DFT results

DFT-r2SCAN predicts that an O atom (bonded to 2 In and 2 Zn; 2.81 Å from the defect) at interstitial H (charge +1; as a hydroxyl; nearest metals In at 2.5 Å, In at 2.6 Å, In at 2.9 Å, In at 3.2 Å and Zn at 3.2 Å) in amorphous In-Zn oxide (In:Zn = 1:1) (remark: not checked against measurements; a learned potential made the glass; includes a lasting rearrangement of the glass; without the cell's charged background, about 0.2 eV higher per unit of positive charge; with the core hole its sign may differ) has an initial-state O 1s binding-energy shift (relative to its element's mean in the defect-free film) of 0.20 eV and an initial-state O 1s binding-energy shift (relative to the same atom without the defect) of -0.04 eV.

DFT-r2SCAN gives an O atom (bonded to 2 In and 1 Ga; 2.79 Å from the defect) at an O vacancy (charge 0; the missing O was bonded to 1 In and 2 Ga; nearest metals Ga at 1.4 Å, Ga at 1.5 Å, In at 2.3 Å, In at 3.3 Å and In at 3.7 Å) in melt-quenched amorphous InGaZnO4 (quench rate 270 K/ps) (remark: not checked against measurements; a learned potential made the glass; includes a lasting rearrangement of the glass; with the core hole its sign may differ) an initial-state O 1s binding-energy shift (relative to its element's mean in the defect-free film) of -0.24 eV and an initial-state O 1s binding-energy shift (relative to the same atom without the defect) of 0.02 eV.

DFT-r2SCAN gives an O atom (bonded to 1 Ga and 3 Zn; 3.60 Å from the defect) at interstitial H (charge +1; as a hydroxyl; nearest metals Zn at 2.4 Å, Zn at 2.4 Å, Zn at 2.5 Å, Ga at 2.6 Å and Ga at 2.7 Å) in Ga-Zn-O in the amorphous phase (Ga:Zn at. ratio 1:1) (remark: not checked against measurements; a learned potential made the glass; includes a lasting rearrangement of the glass; without the cell's charged background, about 0.2 eV higher per unit of positive charge; with the core hole its sign may differ) an initial-state O 1s binding-energy shift (relative to its element's mean in the defect-free film) of 0.36 eV and an initial-state O 1s binding-energy shift (relative to the same atom without the defect) of 0.09 eV.

DFT-r2SCAN predicts that an O atom (bonded to 3 Ga and 1 Zn; 3.43 Å from the defect) at an O vacancy holding one H (charge +1; as H on metal; the missing O was bonded to 2 Ga and 1 Zn; nearest metals Ga at 1.7 Å, Zn at 1.9 Å, Ga at 2.1 Å, Ga at 2.9 Å and In at 3.5 Å) in amorphous multicomponent oxide with In, Ga and Zn cations in a mole ratio of 1:3:2 (remark: not checked against measurements; a learned potential made the glass; without the cell's charged background, about 0.2 eV higher per unit of positive charge; with the core hole its sign may differ) has an initial-state O 1s binding-energy shift (relative to its element's mean in the defect-free film) of 0.25 eV and an initial-state O 1s binding-energy shift (relative to the same atom without the defect) of 0.06 eV.

DFT-r2SCAN gives an O atom (bonded to 1 Ga and 2 Zn; 2.65 Å from the defect) at interstitial H (charge +1; as a hydroxyl; nearest metals Zn at 2.4 Å, Zn at 2.5 Å, Ga at 2.6 Å, In at 2.7 Å and In at 2.8 Å) in amorphous In-Ga-Zn oxide (In:Ga:Zn = 4:2:3) (remark: not checked against measurements; a learned potential made the glass; without the cell's charged background, about 0.2 eV higher per unit of positive charge; with the core hole its sign may differ) an initial-state O 1s binding-energy shift (relative to its element's mean in the defect-free film) of -0.05 eV and an initial-state O 1s binding-energy shift (relative to the same atom without the defect) of 0.04 eV.

DFT-r2SCAN predicts that an O atom (of a hydroxyl; neighbours Zn at 2.03 Å (which has 4 O), Zn at 2.11 Å (5 O), In at 2.18 Å (6 O); H at 0.983 Å; 0.98 Å from the defect) at interstitial H (charge +1; as a hydroxyl; nearest metals In at 2.5 Å, Zn at 2.5 Å, Zn at 2.5 Å, Ga at 2.9 Å and In at 3.2 Å) in amorphous In-Ga-Zn oxide (In:Ga:Zn = 1:1:2) (remark: not checked against measurements; a learned potential made the glass; without the cell's charged background, about 0.2 eV higher per unit of positive charge; with the core hole its sign may differ) has an initial-state O 1s binding-energy shift (relative to its element's mean in the defect-free film) of 1.27 eV and an initial-state O 1s binding-energy shift (relative to the same atom without the defect) of 1.81 eV.

DFT-r2SCAN predicts that an O atom (bonded to 4 Ga; to 3 Ga without the defect; 3.80 Å from the defect) at an O vacancy holding two H (charge 0; as two H on metals; the missing O was bonded to 3 Ga; nearest metals Ga at 1.7 Å, Ga at 1.9 Å, Ga at 2.1 Å, Ga at 2.9 Å and Ga at 3.2 Å) in amorphous Ga2O3 (remark: not checked against measurements; a learned potential made the glass; with the core hole its sign may differ) has an initial-state O 1s binding-energy shift (relative to its element's mean in the defect-free film) of -0.06 eV and an initial-state O 1s binding-energy shift (relative to the same atom without the defect) of 0.11 eV.

DFT-r2SCAN predicts that an O atom (bonded to 2 In, 1 Ga and 1 Zn; 3.36 Å from the defect) at interstitial H (charge +1; as a hydroxyl; nearest metals Zn at 2.3 Å, Zn at 2.3 Å, Zn at 2.5 Å, In at 2.6 Å and In at 2.7 Å) in amorphous In-Ga-Zn oxide (In:Ga:Zn = 3:1:2) (remark: not checked against measurements; a learned potential made the glass; without the cell's charged background, about 0.2 eV higher per unit of positive charge; with the core hole its sign may differ) has an initial-state O 1s binding-energy shift (relative to its element's mean in the defect-free film) of -0.20 eV and an initial-state O 1s binding-energy shift (relative to the same atom without the defect) of 0.07 eV.

DFT-r2SCAN gives an O atom (bonded to 1 In and 3 Zn; 3.51 Å from the defect) (the higher in shift of 2 such) at an O vacancy (charge +2; the missing O was bonded to 2 In and 2 Zn; nearest metals Zn at 1.8 Å, Zn at 2.4 Å, In at 2.6 Å, Zn at 2.6 Å and In at 2.7 Å) in In-Zn-O in the amorphous phase (In:Zn at. ratio 1:3) (remark: not checked against measurements; a learned potential made the glass; without the cell's charged background, about 0.2 eV higher per unit of positive charge; with the core hole its sign may differ) an initial-state O 1s binding-energy shift (relative to its element's mean in the defect-free film) of -0.17 eV and an initial-state O 1s binding-energy shift (relative to the same atom without the defect) of -0.03 eV.